With r2SCAN, we obtain for Na4BaSb2 in R-3m a calculated band gap of 1.37 eV.
With HSE06, we obtain for rhombohedral MgInPO4 in R-3 a calculated band gap of 3.76 eV.
With r²SCAN+rVV10, we obtain for trigonal RePt6Cu2 in P-3m1 a calculated band gap of 0.00 eV.
Calculations on tetragonal Sn2Ta2O7 in I41md with HSE06 yield a calculated band gap of 2.58 eV.